Calculated properties

In<sub>2</sub>GaNAs<sub>2</sub> [Imm2, no. 44] | DFT (LDA) | average DOS within approximately ±0.2 eV of the Fermi level 0.093 states/eV per atom
GaAlNAs [Pmm2, no. 25], +1.5% uniaxial strain along [100] | DFT (r2SCAN) (remark: doubtful) | average DOS within approximately ±0.2 eV of the Fermi level 0.065 states/eV per atom
Fe<sub>2</sub>AsI, two-dimensional (2D) nanosheet | DFT (PBE) | average DOS within approximately ±0.2 eV of the Fermi level 0.597 states/eV per atom | spin polarization near the Fermi level -8.25 % | maximum site-projected spin moment 2.490 Bohr magnetons
omega-phase titanium | DFT (LDA) | average DOS within approximately ±0.2 eV of the Fermi level 0.945 states/eV per atom | ⟨v<sub>F</sub>⟩ 2.242 10⁵ m/s
Ag<sub>2</sub>NiSn [Pmm2, no. 25] | RPBE | average DOS within approximately ±0.2 eV of the Fermi level 0.568 states/eV per atom
CoNi<sub>3</sub>Si<sub>4</sub> [R3, no. 146] | DFT (PBE) | average DOS within approximately ±0.2 eV of the Fermi level 0.310 states/eV per atom
B2 TiRu [Pm-3m] | DFT (PBEsol) | average DOS within approximately ±0.2 eV of the Fermi level 0.265 states/eV per atom | VRH shear modulus G 119.5 GPa | isotropic Young's modulus in the Voigt–Reuss–Hill (VRH) scheme 307.1 GPa | c<sub>11</sub> 456.0 GPa | c<sub>12</sub> 129.0 GPa | c<sub>44</sub> 96.67 GPa
Ni<sub>2</sub>PAsSe<sub>6</sub> [Cm, no. 8], -3.6% biaxial strain in the (001) plane | DFT (LDA) | average DOS within approximately ±0.2 eV of the Fermi level 0.645 states/eV per atom | strain energy per atom 27.17 meV/atom | mean in-plane stress (negative in compression) -6.363 GPa
Nb2CN [R-3m] | DFT (PBEsol) | average DOS within approximately ±0.2 eV of the Fermi level 0.314 states/eV per atom | ⟨v<sub>F</sub>⟩ 7.193 10⁵ m/s
Y<sub>2</sub>PCl<sub>3</sub> [P4/mmm, no. 123], -3% biaxial strain in the (100) plane | DFT (r2SCAN) | average DOS within approximately ±0.2 eV of the Fermi level 0.162 states/eV per atom
V<sub>3</sub>Mn<sub>3</sub>Sn<sub>2</sub> [Amm2, no. 38], +1.6% biaxial strain in the (001) plane | DFT (LDA) (remark: doubtful) | average DOS within approximately ±0.2 eV of the Fermi level 0.934 states/eV per atom | spin polarization near the Fermi level 23.77 % | maximum site-projected spin moment 1.893 Bohr magnetons
Ba<sub>2</sub>TiRuO<sub>6</sub> [P4/mmm, no. 123] | r2SCAN+rVV10 | average DOS within approximately ±0.2 eV of the Fermi level 0.143 states/eV per atom
Ru2PtAgAl4 [R-3m] | DFT (LDA) | average DOS within approximately ±0.2 eV of the Fermi level 0.566 states/eV per atom
C15 LuFe<sub>2</sub> [Fd-3m, no. 227], no spin | LDA (VWN) | average DOS within approximately ±0.2 eV of the Fermi level 2.151 states/eV per atom
B2 TiNi [Pm-3m] | DFT (r2SCAN) | average DOS within approximately ±0.2 eV of the Fermi level 1.249 states/eV per atom | ⟨v<sub>F</sub>⟩ 3.643 10⁵ m/s
NiFe [P4/mmm, no. 123], +4.5% shear strain between [001] and [110] | DFT (PBE) | average DOS within approximately ±0.2 eV of the Fermi level 1.152 states/eV per atom | spin polarization near the Fermi level -57.09 % | maximum site-projected spin moment 2.514 Bohr magnetons | strain energy per atom 5.564 meV/atom | σ<sub>shear</sub> 3.638 GPa [experimental value: unstrained Fe0.5Ni0.5 (alloy, Fm-3m): ordered moment 2.54 μB (single crystal, for Fe, 300 K, disordered, neutron scattering)]
SnVS<sub>2</sub>Se<sub>2</sub>, two-dimensional (2D) nanosheet | DFT (PBEsol) | average DOS within approximately ±0.2 eV of the Fermi level 0.379 states/eV per atom | spin polarization near the Fermi level 28.37 % | maximum site-projected spin moment 0.494 Bohr magnetons
B2 MgAg [Pm-3m], at 16 GPa | PBE+D3 | average DOS within approximately ±0.2 eV of the Fermi level 0.248 states/eV per atom | ⟨v<sub>F</sub>⟩ 14.04 10⁵ m/s
Ag<sub>5</sub>CuSn<sub>2</sub> [Pmm2, no. 25] | r2SCAN+D3(BJ) | average DOS within approximately ±0.2 eV of the Fermi level 0.260 states/eV per atom
InGaAsBi [Pmm2, no. 25], -2.4% biaxial strain in the (100) plane | DFT (PBE) (remark: doubtful) | average DOS within approximately ±0.2 eV of the Fermi level 0.081 states/eV per atom
SnSeTe, sheet, on the lattice of MoSeTe | DFT (LDA) | average DOS within approximately ±0.2 eV of the Fermi level 0.513 states/eV per atom
TaWCr<sub>2</sub>P<sub>4</sub> [Amm2, no. 38], +6.75% shear strain between [100] and [010] | optB88-vdW | average DOS within approximately ±0.2 eV of the Fermi level 0.444 states/eV per atom | strain energy per atom 33.76 meV/atom | σ<sub>shear</sub> 11.31 GPa
osmium [P6<sub>3</sub>/mmc, no. 194] | DFT (LDA) | average DOS within approximately ±0.2 eV of the Fermi level 0.576 states/eV per atom | ⟨v<sub>F</sub>⟩ 8.202 10⁵ m/s
BeAl [Pm-3m, no. 221] | DFT (r2SCAN) | average DOS within approximately ±0.2 eV of the Fermi level 0.301 states/eV per atom | ⟨v<sub>F</sub>⟩ 14.35 10⁵ m/s